Computed values

r2SCAN meta-GGA run on BaAu₂As₂ in P2₁/m, no. 11 finished: ρλ figure of merit along the worst transport axis = 48.0 ×10⁻¹⁶ Ω m²